PBEsol run on monoclinic NaTlSb2Se4 (C2/m, monoclinic) finished: mean distance d_avg of the 6 nearest atoms from the Se site = 2.988 Å